compound & method & remark & energy difference ΔE with respect to the R3m phase [meV/atom] \\
\hline
3C-SiC & LAK & doubtful: it includes the strain energy of another functional's geometry & -0.51 \\